tetragonal TlCrF3 (I4/mcm, No. 140) by r2SCANh → atomic volume 15.3 Å^3/atom